Simulation summary

C2ZnN2S2 (P21/c) / r2SCAN+D3(BJ) / average nearest-neighbor distance at the 2-coordinate Zn site 1.927 Å
I2O2Pb2Zn (C2/m) / r2SCAN+rVV10 / average nearest-neighbor distance at the 2-coordinate Zn site 1.889 Å